Simulation summary

a-SiO2 surface with OH coverage of 4.1 nm⁻², etch step (*O)3SiF + HBr(g) → (*O)2SiBrF + *OH (HBr breaking the Si-O back bond), central Si with r(Si–F) = 1.56 Å and r(Si–O) = 1.61, 1.62, 1.63 Å before reaction, scissile bond 1.63 Å, A_cell = 1.45 nm² by transition-state theory on HSE06-D3(BJ)//r²SCAN+rVV10 with a CCSD(T) cluster correction (remark: r2SCAN+rVV10 missed its lab check on barriers; one patch of a glass that a learned potential made; one site of one small amorphous model; the surface is metastable, as it has a lower form) → log10 of the rate of passage through the TS in s⁻¹ per free site from the gas-phase reactant at 1 Torr and 25 °C -15.3, log10 of the rate of passage through the TS in s⁻¹ per free site from the gas-phase reactant at 1 Torr and 250 °C -7.7, log10 of the rate of passage through the TS in s⁻¹ per free site from the gas-phase reactant at 1 Torr and 600 °C -3.6, log base 10 of the per-second reaction rate constant of the adsorbed species at 25 °C -14.7, log base 10 of the per-second reaction rate constant of the adsorbed species at 250 °C -3.4, log base 10 of the per-second reaction rate constant of the adsorbed species at 600 °C 2.5
bare Si(001)-2×1 surface, reaction GeH4(g) → GeH3* + H* (dissociative adsorption) at neighbouring atoms of two dimers in one row (bare Ge and bare Ge), lateral cell area of 2.36 nm² by transition-state theory on RPBE//r²SCAN+rVV10 (remark: r2SCAN+rVV10 missed its lab check on barriers; a state with two lone dangling bonds may have a lower, spin-polarized form) → log rate (base 10, s⁻¹ per free site) with the gas at 1 Torr as the initial state, at 400 °C -2.1, log rate (base 10, s⁻¹ per free site) with the gas at 1 Torr as the initial state, at 600 °C -0.9, log rate (base 10, s⁻¹ per free site) with the gas at 1 Torr as the initial state, at 800 °C -0.1, log rate (base 10, s⁻¹ per free site) with the gas at 1 Torr as the initial state, at 1000 °C 0.5